Formula & Case & Functional & Remark & a_iso(²⁷Al) [MHz] & Axial part b of the aluminum-27 hyperfine interaction (A∥ = A_iso + 2b) [MHz] \\
\hline
AlN & Zr_{Al}–Y_{Al}, charge -1, spin 1, about Cs symmetry, nucleus: Al with 4 N at 1.83 to 1.90 Å, 3.2 Å from the atom with the most spin, mean of 2 alike & DD-PBE0 on HSE06 geometries & sensitive to the k-mesh; the isotropic part lacks core polarization & 13.4 & 0.85 \\
θ-Al2O3 & Va_{O}–N_{O}, charge 0, spin 1/2, on the O site with 3 Al at a mean 1.83 Å and the O site with 4 Al at a mean 1.93 Å, about Cs symmetry, nucleus: Al with 4 O at 1.87 to 1.95 Å and 1 N at 1.89 Å, 3.43 Å from the atom with the most spin, mean of 2 alike & r²SCAN on HSE06 geometries & this charge is never the stable one; the isotropic part lacks core polarization & 7.13 & 3.72 \\